{"formula": "a-InGaZnO₄ model prepared by cooling at 270 K/ps", "case": "Zn atom (bonded to 4 O at 1.89 to 2.11 Å) (the 2nd highest in coupling of 3 such), quenched structure 8, no defects", "xc": "r2SCAN with semicore states", "remark": "such values missed their lab check; a learned potential made the glass", "⁶⁷Zn C_Q [MHz]": 29.1}